CsClF [I4/mmm] by SevenNet-0 (machine-learned potential) => elastic stiffness constant C44 1.42 GPa, Poisson's ratio (Hill) 0.371, longitudinal wave velocity of the polycrystalline aggregate 2.382 km/s, transverse acoustic velocity v_T in polycrystalline form 1.079 km/s, Θ_D (elastic) 116.5 K
NaLaYAg [P4mm] by WC (remark: doubtful) => avg. Fermi velocity v_F 2.598 10⁵ m/s
LaRu2In2C [P4/mmm] by PBEsol => elastic stiffness constant C33 176.5 GPa, elastic stiffness constant C44 82.03 GPa, Poisson's ratio (Hill) 0.252, longitudinal wave velocity of the polycrystalline aggregate 5.329 km/s, transverse acoustic velocity v_T in polycrystalline form 3.071 km/s, Θ_D (elastic) 388.1 K
Sn3Ge [P-4m2] by SOGGA => calculated E_gap 0.00 eV
Al3NPAs [P3m1], uniaxial strain ∥ [1-100]: +1% by r2SCAN+D4 => strain energy E_s 0.484 meV/atom, σ (uniaxial, tension positive) 0.913 GPa
Ag4Sn [C2/m] by PBEsol+SOC => calculated E_gap 0.00 eV
NbSnS2Se2 [P-3m1], -2.4% biaxial strain parallel to (0001) by optB88-vdW => density of electronic states g(E) within roughly 0.2 eV on either side of the Fermi level 0.360 states/eV per atom
CuNiSb [P4/nmm], at the lattice parameters of RhNiSb by PBEsol+DMFT => largest persistent d-electron local moment in the paramagnet 0.107 Bohr magnetons, maximum short-time (τ = 0) d-shell moment 0.960 Bohr magnetons, ratio of the quasiparticle effective mass to the band mass 1.301